Computed values

KBaGaC₆ (potassium barium gallium carbide) (space group P3̄m1) by r2SCAN+rVV10 → ΔEf -0.19 eV per atom
Mg3CrV4P16O48 (space group P2) by r2SCAN+U → ΔEf -2.52 eV per atom
Ag3Ga2Te5 (space group C2) by r2SCAN → ΔEf -0.26 eV per atom
BaSrSF2 (space group P3m1) by r2SCAN → ΔEf -3.48 eV per atom
K2YBiTe4 (space group P2/m) by r2SCAN+rVV10 → ΔEf -1.19 eV per atom
intermetallic NiCu₂Al₃ (space group R3m) by r2SCAN → ΔEf -0.32 eV per atom
intermetallic Pd₄Pt₄Ga (space group I4/mmm) by r2SCAN → ΔEf -0.21 eV per atom
Na₃ScGe₂Se₆ (space group C2) by r2SCAN+rVV10 → ΔEf -1.09 eV per atom
intermetallic ThRu₃ (space group R3̄m) by r2SCAN → ΔEf -0.18 eV per atom
Y2TeO6 (space group P42/mnm) by HSE06 → ΔEf -2.57 eV per atom
Ba₂Gd₅Bi₂Te₅ (barium gadolinium bismuth telluride) (space group I4/mmm) by r2SCAN → ΔEf -1.52 eV per atom
In₁₂Ga₁₁Si₂P₂₃ (space group P3m1) by HSE06 → ΔEf -0.34 eV per atom
Li₂MgSiTe₃Se (space group Pc) by r2SCAN → ΔEf -0.85 eV per atom
In₃W₂Se₇ (indium tungsten selenide) (space group P6̄) by r2SCAN → ΔEf -0.63 eV per atom
Ti2Ga5Ge (space group P4/nmm) by r2SCAN → ΔEf -0.36 eV per atom
intermetallic ScPd₇ (space group Cmmm) by r2SCAN → ΔEf -0.46 eV per atom
Au₇In₈SbSe₁₆ (space group Pm) by HSEsol → ΔEf -0.40 eV per atom
Co2NbSn (space group Fm-3m) by r2SCAN → ΔEf -0.13 eV per atom
Sc9Al (space group P-6m2) by r2SCAN → ΔEf -0.03 eV per atom
LaNi₈P₂₄ (lanthanum nickel phosphide) (space group Pm3̄) by r2SCAN → ΔEf -0.38 eV per atom
Magnéli phase tetravanadium heptoxide by HSE06 → ΔEf -2.68 eV per atom [experiment: formation enthalpy -631 kcal/mol (298 K)]
boron oxide (space group P6̄) by r2SCANh → ΔEf -2.53 eV per atom [experiment: B2O3 (α, hexagonal, P3121): formation enthalpy -302 kcal/mol (298 K)]
Li₁₀BaLa₄Al₄SiO₂₀ (space group Cm) by PBE0 → ΔEf -2.84 eV per atom
strontium nickel niobate (space group P3̄c1) by r2SCAN+U → ΔEf -3.06 eV per atom